DFT results

Within ωB97M-V//ωB97X-D3(BJ), gaseous Zr(NEt2)2 (name: bis(diethylamido)zirconium) (remark: a ground state's spin is unsure; spin-contaminated) is found to have a Zr 4d share of the orbital emptied by vertical ionization of 47 % and a share of the orbital emptied by vertical ionization that lies outside the free atoms' occupied shells of 4 %.